Calculations on TlCrF4 (space group C2/c) with a search for hops corrected in HSE06 (with a learned potential, which alone relaxed some or all structures) yield a HSE06 migration energy for vacancy-mediated F diffusion along the most favorable pathway of 0.337 eV.
Calculations on the (110) surface of In (space group Fm-3m) with r2SCAN+rVV10 yield a γ_surf of 0.56 J m-2. As measured, In (I4/mmm) has a mean surface energy of 0.674 J/m² (high temperature, near melting point).
With r2SCAN+rVV10, we obtain for tetragonal Cd1 S4 Sn1 Tl2 (space group I-42m) a net spin moment of 0.00 μB per atom.
Calculations on tetragonal Cd1 Li2 Sn2 (space group I41/amd) with r2SCAN+rVV10 yield a shear modulus of 25 GPa and a Young's modulus of 64 GPa.